Simulation summary

* cubic sodium molybdate: r²SCAN theoretical density 3.67 g cm⁻³, energy above the lowest-energy combination of other phases -103 meV/atom, crystal binding energy relative to isolated atoms 4.97 eV/atom [measured: density 3.5 g/cm³]
* LaIn<sub>2</sub>GaN<sub>4</sub> (No. 121): r²SCAN theoretical density 6.56 g cm⁻³, energy above the lowest-energy combination of other phases 104 meV/atom, crystal binding energy relative to isolated atoms 4.33 eV/atom
* Mg<sub>2</sub>HgZn<sub>2</sub>S<sub>5</sub> (No. 5): r2SCAN+rVV10 theoretical density 4.15 g cm⁻³, energy above the lowest-energy combination of other phases 40 meV/atom, crystal binding energy relative to isolated atoms 3.38 eV/atom
* Co<sub>2</sub>Pt<sub>3</sub> (No. 166): r²SCAN theoretical density 16.85 g cm⁻³, energy above the lowest-energy combination of other phases 61 meV/atom, crystal binding energy relative to isolated atoms 5.38 eV/atom, density of states at the Fermi level 0.83 per eV per atom